## 3C-GaP, substitutional Hf on the Ga site, charge -1, spin 1, about C3v symmetry, nucleus: Hf with 4 P at 2.48 to 2.49 Å, part of the defect and with the most spin
r2SCAN on HSE06 geometries results
net spin within the atom's Voronoi cell: 0.859 electrons